Task: estimate the r2SCAN meta-GGA result for a germanium-for-platinum substitution (next to 11 Pt and 1 Ti) in Pt8Ti in #139 (doped with 4.17% germanium).
Answer: lattice constant a 8.378 Å, c-axis lattice parameter 3.888 Å, average bond length at the dopant site (12 nearest neighbors) 2.778 Å and relative change in mean atomic volume 0.035 %

Q: What does r2SCAN meta-GGA give for MgRa2Sb2 in #72?
A: The lattice constant a is 7.628 Å, the b-axis lattice constant is 14.74 Å and the c-axis lattice parameter is 7.217 Å.

Task: estimate the r2SCAN meta-GGA result for a silicon-for-carbon substitution in WC-type molybdenum monocarbide (on 1 of 18 sublattice sites).
Answer: lattice constant a 2.936 Å, c-axis lattice parameter 2.844 Å, average bond length at the dopant site (6 nearest neighbors) 2.327 Å and relative change in mean atomic volume 2.688 %

Task: estimate the HSE06 hybrid DFT result for Sc2YN3 in #129.
Answer: lattice constant a 3.291 Å, c-axis lattice parameter 13.85 Å, density 4.888 g/cm3, mean distance to the closest neighbouring atom 2.238 Å and minimum nearest-neighbour distance 2.192 Å

Q: What does r2SCAN meta-GGA give for Pb substituting for Ag in AgH3NBr in P21/m (1 in 8)?
A: The lattice constant a is 4.270 Å, the b-axis lattice constant is 5.969 Å, the c-axis lattice parameter is 6.978 Å, the average distance from the dopant atom to the nearest neighboring atom is 2.557 Å and the relative change in mean atomic volume is 4.425 %.

Task: estimate the r2SCAN+rVV10 result for a copper-for-tellurium substitution (site 3 of 3) in α-arsenic telluride in #12 (on 1 of 18 sublattice sites).
Answer: lattice constant a 14.46 Å, b-axis lattice constant 4.024 Å, c-axis lattice parameter 10.03 Å, average bond length at the dopant site (3 nearest neighbors) 2.445 Å and relative change in mean atomic volume -0.859 %

Task: estimate the r2SCAN meta-GGA result for Ti substituting for Hf (12-fold site) in Hf6GeAs2 in P31m (1 in 18).
Answer: lattice constant a 7.202 Å, c-axis lattice parameter 3.804 Å, average bond length at the dopant site (12 nearest neighbors) 2.970 Å and relative change in mean atomic volume -1.031 %

Q: What does HSE06 hybrid DFT give for LuLa3O6 in #6?
A: The lattice constant a is 3.914 Å, the b-axis lattice constant is 6.080 Å and the c-axis lattice parameter is 6.556 Å.

Task: estimate the r2SCAN meta-GGA result for F substituting for O (3-fold site) in NiZnGeO4 in Cmcm (4.17% F) (remark: not the ground state).
Answer: lattice constant a 5.587 Å, b-axis lattice constant 8.833 Å, c-axis lattice parameter 6.174 Å, average bond length at the dopant site (3 nearest neighbors) 2.045 Å and relative change in mean atomic volume 1.278 %

Task: estimate the r2SCAN meta-GGA result for silver indium selenide (AgInSe2) in #166.
Answer: lattice constant a 3.963 Å and c-axis lattice parameter 19.91 Å
When it is measured, a = 3.947, c = 19.884 Å (α-NaFeO2 type, 300 K, high-pressure phase, metastable at 1 bar).

Task: estimate the r2SCAN meta-GGA result for a manganese-for-copper substitution (next to 10 Cu and 2 In) in InCu7 in #225 (on 1 of 28 sublattice sites).
Answer: lattice constant a 7.428 Å, average bond length at the dopant site (12 nearest neighbors) 2.654 Å and relative change in mean atomic volume 0.939 %

Task: estimate the r2SCAN meta-GGA result for AgCu2AsSe4 in Fmm2.
Answer: lattice constant a 8.208 Å, b-axis lattice constant 8.210 Å, c-axis lattice parameter 10.81 Å, density 5.706 g/cm3, mean distance to the closest neighbouring atom 2.430 Å and average distance from As to its 4 nearest neighbors 2.412 Å